Simulation summary

With PBEsol ΔSCF on HSE06 geometries, we obtain for an O atom (bonded to 2 Si at 1.61 to 1.63 Å with an angle of 137°; 3.0 Å into the amorphous SiO2 from the SiO2/HfO2 interface nearest the channel's lower face) in a stack of HfO2/SiO2 on Si(001) (model 2) (remark: atoms' shifts narrowly missed their lab check; one small model of the interface) an O 1s photoelectron peak shift in binding energy, zeroed at the mean line within the amorphous SiO<sub>2</sub> film on the channel's upper side of -0.44 eV, an initial-state component of the O 1s binding-energy shift, referenced to the average peak position inside the a-SiO<sub>2</sub> on the channel's top surface of -0.52 eV and a core-hole screening component of the oxygen 1s XPS shift from the mean peak position inside the amorphous SiO<sub>2</sub> covering the channel's top face of 0.08 eV.

Calculations on an O atom (bonded to 2 Si at 1.59 to 1.63 Å with an angle of 132°; 4.6 Å into the amorphous SiO2 from the interface) in a stack of amorphous SiO2 on amorphous InGaZnO4 (model 2) with PBEsol ΔSCF on HSE06 geometries (remark: atoms' shifts narrowly missed their lab check; one small model of the interface; includes this model's interface dipole) yield an O 1s CLS vs. mean BE inside a-InGaZnO<sub>4</sub> of 1.89 eV, an initial-state ΔBE(O 1s) vs. mean line in the a-InGaZnO<sub>4</sub> interior of 0.10 eV and an O 1s binding-energy shift due to final-state effects (reference: average line inside the amorphous InGaZnO<sub>4</sub> film) of 1.79 eV.

With PBEsol ΔSCF on HSE06 geometries, we obtain for an O atom (bonded to 3 Ga at 1.84 to 1.93 Å; 5.5 Å into the β-Ga2O3 from the interface) in a stack of a-SiO<sub>2</sub> on (010)-oriented β-Ga<sub>2</sub>O<sub>3</sub> (remark: atoms' shifts narrowly missed their lab check; one small model of the interface) an O 1s XPS chemical shift from the mean line in the interior of the β-Ga<sub>2</sub>O<sub>3</sub> layer of -0.22 eV, an initial-state part of the O 1s shift (relative to the mean line inside the β-Ga2O3) of -0.22 eV and a final-state (screening) part of the O 1s shift (relative to the mean line inside the β-Ga2O3) of 0.00 eV.

With LAK ΔSCF on r2SCAN geometries, we obtain for an O atom (of a hydroxyl; neighbours Ga at 1.84 Å (which has 4 O), In at 2.17 Å (6 O); H at 0.997 Å; 1.0 Å from the defect) at interstitial H (charge +1; as a hydroxyl; nearest metals Zn at 2.4 Å, Ga at 2.4 Å, In at 2.7 Å, Zn at 3.1 Å and In at 3.1 Å) in amorphous oxide with a metal composition of In:Ga:Zn = 1:3:2 (remark: a learned potential made the glass; without the cell's charged background, about 0.2 eV higher per unit of positive charge) an oxygen 1s core-level binding energy minus its mean value in the film without defects of 1.30 eV.

With HSE06 ΔSCF on r2SCAN geometries, we obtain for a Hg-for-Ga substitution (Hg<sub>Ga</sub>) in indium gallium zinc oxide (P2/m, no. 10) (Ga and Zn ordered in rows, charge -1, atom: O with 1 Ga at 1.83 Å, 2 Zn at 1.92 to 2.12 Å and 1 Hg at 2.27 Å, 2.3 Å from the defect) (remark: such values missed their lab check) an oxygen 1s core-electron binding energy minus its value at the same site in the defect-free lattice of -1.00 eV and an O 1s core-level binding energy shift relative to the average over O sites in the perfect crystal of -0.73 eV.

With HSE06 ΔSCF, we obtain for an O atom (bonded to 1 H at 0.96 Å and 3 Hf at 2.18 to 2.28 Å; bonded to the added H; 4.5 Å into the monoclinic HfO2 from the interface) at interstitial H (charge +1; 4.8 Å into the monoclinic HfO2 from the interface) in a stack of amorphous SiO<sub>2</sub> with a monoclinic HfO<sub>2</sub>(001) overlayer (remark: atoms' shifts narrowly missed their lab check; one small model of the interface) an O 1s CLS vs. the same atom with the defect absent of 2.55 eV.

With HSE06 ΔSCF, we obtain for an O atom (bonded to 2 Si at 1.67 Å and 1 Na at 2.37 Å; bonded to the added Na; 4.3 Å into the amorphous SiO2 from the interface) at interstitial Na (charge +1; 2.9 Å into the amorphous SiO2 from the interface) in a stack of SiO2 on Si3N4 (remark: atoms' shifts narrowly missed their lab check; one small model of the interface) an O 1s BE shift (reference: mean peak position inside the amorphous SiO<sub>2</sub>, defect absent) of 0.92 eV.

With HSE06 ΔSCF, we obtain for an O atom (bonded to 1 Ga at 1.82 Å, 1 Al at 1.82 Å and 1 In at 2.15 Å; 2.6 Å from the defect's centre; 0.2 Å into the amorphous Al2O3 from the interface) at an O vacancy with added N (charge -1; 2.6 Å into the amorphous Al2O3 from the interface) in a stack of amorphous Al2O3 on amorphous InGaZnO4 (remark: atoms' shifts narrowly missed their lab check; one small model of the interface; includes a wider rearrangement of the stack) an O 1s CLS vs. the same atom with the defect absent of -0.11 eV.